* W [Im$\bar{3}$m], manganese impurity atom on the (110) facet, Mn atom adsorbed at the step, Mn–Mn spacing 8.2 Å along it, steps running along [1$\bar{1}$1] between 11.6 Å terraces on non-reconstructed vicinal (5 4 $\bar{1}$): DFT-PBEsol (remark: converged only to about 0.04 eV) work function change relative to the clean surface -0.12 eV
* Cu [Fm$\bar{3}$m], palladium impurity atom on the (111) facet, unreconstructed stepped (332) surface, 11.7 Å wide terraces, close-packed B steps with triangular microfacets, one first-layer Cu at the step bottom replaced by Pd every 7.6 Å along the step: DFT-PBEsol (remark: converged only to about 0.04 eV) work function change relative to the clean surface 0.03 eV